Compound; Space group; System; Method; Remark; Result
3C-SiC; F-43m; Bi on C's site, charge +1, no free-carrier scattering, 1e20 defects/cm³; HSE06 (partly with r2SCAN force constants) + T-matrix and Boltzmann transport; "the same calculation in r2SCAN missed its lab check on dopants that give free carriers; the defect's scattering is probably a little low"; "average inverse relaxation time for phonon-defect scattering at 2 THz (force-constant change ΔK only) 0.097 ns⁻¹; average inverse relaxation time for phonon-defect scattering at 3 THz (force-constant change ΔK only) 0.56 ns⁻¹; average inverse relaxation time for phonon-defect scattering at 4 THz (force-constant change ΔK only) 2.2 ns⁻¹; average inverse relaxation time for phonon-defect scattering at 6 THz (force-constant change ΔK only) 23 ns⁻¹; average inverse relaxation time for phonon-defect scattering at 8 THz (force-constant change ΔK only) 200 ns⁻¹; average inverse relaxation time for phonon-defect scattering at 12 THz (force-constant change ΔK only) 100 ns⁻¹"
TaI₄* + NH₃* formation from Ta(NH₃)I₄* on the (10-11) plane of ε-TaN with a terminating N layer; -; -; harmonic transition-state theory on optB88-vdW//rev-vdW-DF2; the same calculation in rev-vdW-DF2 missed its lab check on barriers; "log10 of the rate constant of the forward reaction in s⁻¹ at 200 °C 8.8; log10 of the rate constant of the forward reaction in s⁻¹ at 300 °C 9.7; log10 of the rate constant of the forward reaction in s⁻¹ at 400 °C 10.3; common logarithm of the rate constant of the back reaction in s⁻¹ per site, at 300 °C and unit coverages 3.8"
cubic diamond (carbon); -; point defect Cl_C, charge +2, spin 1/2, about C3v symmetry, nucleus: Cl with 4 C at 1.73 to 2.05 Å, part of the defect, 2.05 Å from the atom with the most spin; HSE06; "the isotropic part lacks core polarization; in a test radical the isotropic part was over 25% off the all-electron value"; "isotropic part of the ³⁵Cl hyperfine interaction 87.0 MHz; anisotropic HFCC b for ³⁵Cl (A∥ = a_iso + 2b) 26.8 MHz"
polar orthorhombic (Pca21) Hf0.5Zr0.5O2 with Al on 6.25% of the cation sites, Ga on 6.25% of the cation sites and compensating vacancies on 3.12% of the O sites; -; stress-free, one quasi-random Hf14Zr14Al2Ga2O62 cell, single domain, axis 1 the long one and 3 along the polarization as counted from fluorite; r2SCAN+rVV10; the polar phase is strongly distorted; "clamped-ion piezoelectric constant e33 0.42 C/m2; internal-strain part of the piezoelectric stress constant e33 -1.81 C/m2; clamped-ion elastic modulus C33 440 GPa"
β-Si3N4(10-10) with 4.5 NH2 and 4.5 NH per nm²; -; Hf atom (bonded to 4 Cl, and to 2 N of the surface) of intact adsorbed HfCl4, coverage 0.76 per nm²; r2SCAN+rVV10; -; "d_min(Hf–Cl) 2.36 Å; length of the longest hafnium–chlorine bond 2.47 Å; min. Hf-N bond length (to surface) 2.30 Å; maximum bond length r_max(Hf–N_surf) 2.31 Å; perpendicular height above the outermost heavy atom of the adsorbate-free substrate 1.7 Å"
reaction Al(C2H5)2(Cp)* → Al(C2H5)2* + (Cp)* on Al/Ni-terminated NiAl(110); -; -; RPBE//rev-vdW-DF2; "no saddle was found on the path; the reactant is unbound in this method, so this means little"; energy barrier of the proposed pathway from the adsorbed reactant 0.06 eV
gas-phase ion-pair formation e⁻ + Si(OEt)4 → Si(OEt)3⁺ + OEt⁻ + e⁻; -; -; r2SCAN-D4//ωB97X-D3(BJ); not checked against measurements; thermodynamic energy threshold E_thr at 0 K 9.36 eV
vacancy-compensated Sc-doped Pca2₁ Hf₀.₅Zr₀.₅O₂, Sc on 6.25% of cation sites and vacancies on 1.56% of O sites; -; (001) film at +1% biaxial strain, one quasi-random Hf15Zr15Sc2O63 cell, uniform polarization reversal with oxygen crossing the cation planes, through Pbcm; HSE06 on r2SCAN+rVV10 geometries; -; calculated bandgap (at the transition state) 4.88 eV
m-hafnium oxide; -; point defect W_Hf, charge -1, spin 3/2, about C1 symmetry, nucleus: Hf with 7 O at 2.04 to 2.24 Å, 3.41 Å from the atom with the most spin; HSE06; "hardly checked against measurements for such a metal; the isotropic part lacks core polarization"; "¹⁷⁷Hf HFC principal value A_ii (lowest in magnitude) 4.48 MHz; ¹⁷⁷Hf A-tensor eigenvalue of intermediate magnitude 4.73 MHz; ¹⁷⁷Hf principal hyperfine coupling constant (largest in magnitude) 4.99 MHz"
bare (110) face of tungsten; -; reaction HfCp(NMe2)3 → Hf(NMe2)3* + C5H5* (HfCp(NMe2)3 = (cyclopentadienyl)tris(dimethylamido)hafnium), 1.13 nm² cell, gas at 10 Pa; transition-state theory on r2SCAN+rVV10; "this method missed its lab check on sticking probabilities; a higher saddle may lie on the way; crowded by its periodic images; the adsorbed molecule has a nearly broken bond; the product can fall back, so it assumes a further step that takes 1 s; the saddle may be that of another motion; with estimated vibrations"; "log10(r_net / s⁻¹) per site at 150 °C, competing reactions neglected -7.0; log10(r_net / s⁻¹) per site at 250 °C, competing reactions neglected -6.0; log10(r_net / s⁻¹) per site at 350 °C, competing reactions neglected -5.4; log10(r_net / s⁻¹) per site at 450 °C, competing reactions neglected -5.0"
antipolar o-Hf₀.₅Zr₀.₅O₂ (001) film (Pbca, freestanding, 6 cation layers thick); -; indexed on a 10.0 × 5.2 × 5.1 Å cell, Hf and Zr in alternate planes, in-plane lattice relaxed, with areas as cut, bare; r2SCAN+rVV10; not checked against measurements; "lower principal in-plane strain from the bulk's lattice (positive if tensile) -0.50 %; higher principal in-plane strain from the bulk's lattice (positive if tensile) -0.17 %; energy gained by relaxing the in-plane lattice 1.0 meV per cation"
amorphous InGaZnO₄ quenched at 3 K/ps; -; "O atom (bonded to 2 In and 1 Ga; 3.74 Å from the defect) at interstitial H (charge +1; as a hydroxyl; nearest metals In at 2.3 Å, Zn at 2.4 Å, Zn at 2.4 Å, Ga at 2.7 Å and In at 2.8 Å)"; r2SCAN; "not checked against measurements; a learned potential made the glass; includes a lasting rearrangement of the glass; without the cell's charged background, about 0.2 eV higher per unit of positive charge; with the core hole its sign may differ"; "O 1s binding energy shift without final-state effects, relative to the O average in the defect-free film -0.49 eV; initial-state O 1s core-level binding energy shift relative to the same atom in the defect-free structure 0.15 eV"
bare (111) face of copper; -; "tetrakis(dimethylamido)hafnium adsorbed on a full inhibitor layer of iodoethane (bound by EtI → C2H5* + I*; 2.7 per nm²), less one molecule per cell,, 1.48 nm² cell"; transition-state theory on rev-vdW-DF2//r2SCAN+rVV10; "not checked against measurements; with estimated vibrations"; "Arrhenius activation energy of molecular desorption at 250 °C 0.80 eV; common logarithm of k_des in s⁻¹ for the molecularly adsorbed species leaving intact at 150 °C 9.6; common logarithm of k_des in s⁻¹ for the molecularly adsorbed species leaving intact at 250 °C 11.4; common logarithm of k_des in s⁻¹ for the molecularly adsorbed species leaving intact at 350 °C 12.6"
the reaction C2H2* → 2 CH* on Rh(111) precovered with 11.9 O per nm²; -; 1.01 nm² cell; r2SCAN+rVV10//rev-vdW-DF2; "the same calculation in rev-vdW-DF2 missed its lab check on clean surfaces' barriers; the layer rearranges into a higher form than its reference, and a lower one may exist; any barrier to entering the layer is left out; the slab's lower magnetic state isn't used"; transition-state energy referenced to the vapour-phase reactant -0.53 eV
aqueous equilibrium [AgCl2]⁻ + Cl⁻ ⇌ [AgCl3]²⁻; -; -; r2SCAN-D4/SMD//B3LYP-D4 with no outer waters; "the same calculation in ωB97M-V/SMD missed its lab check; the method's mean absolute error on like measurements is 8.8 log units"; log K for binding at 25 °C -0.2
ionizing collision of an electron with a free GaH molecule yielding Ga + H⁺ + 2e; -; -; B2GP-PLYP-D3(BJ)//ωB97X-D3(BJ); not checked against measurements; thermodynamic energy threshold E_thr at 0 K 16.29 eV
amorphous SiO2; -; reaction Si-O + HCl → Si-Cl + H-O of one molecule with one Si-O bond, at one 1.62 Å bond picked as typical, with the attacked Si bonded to 4 O, and the leaving O to 2 Si at an angle of 140° to the bond, with the molecule beside it, before it reacts; r2SCAN+rVV10; a learned potential made the glass; "interatomic distance from the attacked Si center to the leaving-group O 1.63 Å; Si–Cl distance (attacked atom to the molecule's Cl) 4.14 Å; r(Cl_mol···H_transferred) 1.29 Å; O···H distance (leaving atom to transferred atom) 3.12 Å"
Re_Ti point defect in suspended monolayer TiS₃; -; -; HSE06; "depends on the cell's size; such values missed their lab check"; "(0/−) acceptor level above the valence band 1.28 eV; (0/−) acceptor level below the conduction band -0.19 eV; ε(0/-1) − E_vac -4.49 eV"
bare Al(111); -; Zr atom (bonded to 4 Cl, and to 4 Al of the surface) of intact adsorbed ZrCl4, coverage 0.91 per nm²; PBEsol ΔSCF on r2SCAN+rVV10 geometries; "not checked against measurements; less sure for a transition metal in a compound"; Zr 3d5/2 BE shift from Zr with 4 bonded Cl neighbors in ZrCl₄ vapor (WF of the adsorbate-free surface added) -4.67 eV
aluminum nitride; -; point defect N_Al, charge +1, spin 1/2, about Cs symmetry, nucleus: N with 1 N at 1.45 Å and 3 Al at 1.98 to 2.09 Å, 1.45 Å from the atom with the most spin, mean of 2 alike; r2SCAN on HSE06 geometries; in a test radical the isotropic part was over 25% off the all-electron value; "¹⁴N Fermi contact hyperfine constant 4.14 MHz; ¹⁴N anisotropic hyperfine constant b (A∥ = a + 2b) 4.56 MHz"
precursor complex in the gas-phase ligand metathesis of WCl₅ with SiH₃N(CH₃)₂ yielding W(N(CH₃)₂)Cl₄ and SiH₃Cl; -; doublet; r2SCAN-D4//ωB97X-D3(BJ); "not checked against measurements; strong spin-orbit coupling is left out"; H_rel (298 K, separated reactants as zero) -74.2 kJ mol⁻¹
an isolated pair of neutral Hf and Pt atoms; -; lowest electronic state found, spin-unrestricted; scalar-relativistic CCSD(T); unlike r2SCAN's; N↑ − N↓ at 1.4 Å separation 0.00
aqueous [BiCl2(H2O)6]⁺; -; dodecahedral, singlet; B3LYP-D4/C-PCM with no outer waters; -; highest harmonic frequency 3834 1/cm
the gas-phase dissociative electron attachment e⁻ + Ga(allyl)Me2 → GaMe2⁻ + allyl; -; -; B2GP-PLYP-D3(BJ)//ωB97X-D3(BJ); not checked against measurements; thermodynamic energy threshold E_thr at 0 K 1.66 eV
originally bare rutile-type TiO₂(110) slab with 0.9 O nm⁻² removed and 2 F added in place of each; -; 1.15 nm² cell; r2SCAN+rVV10; "a rebuilt layer, which a real surface needn't reach; sensitive to the slab's thickness"; number of broken back bonds per cell 1
the gas-phase dissociation dmbd → CH3C(CH2)C(CH2)2 + H; -; parent molecule: 2,3-dimethyl-1,3-butadiene; ωB97M-V//ωB97X-D3(BJ); not checked against measurements; energy required to break the bond at T = 0 K 3.83 eV
gas-phase reaction Ru(cod)(CO)3 → Ru(cod)(CO)2 + CO; -; cod: 1,5-cyclooctadiene; a collision-limit estimate on CCSD(T)//PBE0-D3(BJ); not checked against measurements; "upper limit of log10 k∞ (k∞ in s⁻¹) at 200 °C 3.3; upper limit of log10 k∞ (k∞ in s⁻¹) at 300 °C 5.8; upper limit of log10 k∞ (k∞ in s⁻¹) at 400 °C 7.6"
the gas-phase dissociative electron attachment e⁻ + AuMe(PF3) → Au(PF3) + CH3⁻; -; -; r2SCAN-D4//ωB97X-D3(BJ); not checked against measurements; thermodynamic energy threshold E_thr at 0 K 3.29 eV
an O vacancy near the interface of amorphous Al2O3 on amorphous InGaZnO4; -; 2.0 Å into the amorphous Al2O3 from interface 1, total charge +1, reaction: H in the O vacancy → the vacancy + H on a nearby anion; HSE06; "one path at one site in one model; not checked against measurements"; activation energy of the forward reaction 2.25 eV
reaction Ir(CH2CHCHCH2)(Cp)* + H* → Ir(CH2CHCHCH2)* + CpH* on Ir(211); -; -; harmonic transition-state theory on r2SCAN+rVV10//rev-vdW-DF2; "the same calculation in rev-vdW-DF2 missed its lab check on barriers; the barrier may be far too high, as the path may not begin at the reactant's lowest pose; DFT didn't follow the whole path"; "log₁₀(k_1/s⁻¹), forward step, per site with θ = 1 for each adsorbed reactant, T = 200 °C -14.3; log₁₀(k_1/s⁻¹), forward step, per site with θ = 1 for each adsorbed reactant, T = 300 °C -9.5; log₁₀(k_1/s⁻¹), forward step, per site with θ = 1 for each adsorbed reactant, T = 400 °C -6.2; common logarithm of the rate constant of the back reaction in s⁻¹ per site, at 300 °C and unit coverages -22.1"
Si(111), with one H on each top Si atom; -; ordered monolayer of the alkene C10H20 (Si-H* + R-CH=CH2 → Si-CH2CH2R*, R = octyl), 5.21 molecules per nm², 2 per cell; BEEF-vdW on rev-vdW-DF2 geometries; not checked against measurements; SAM formation energy per molecule vs the unfunctionalized surface and gas-phase precursor (negative if exothermic) -0.86 eV
Cl loss from IrCl(PF₃)⁺ to give Ir(PF₃)⁺ in the gas phase; -; -; ωB97M-V//ωB97X-D3(BJ); not checked against measurements; reaction energy for dissociation at 0 K 2.80 eV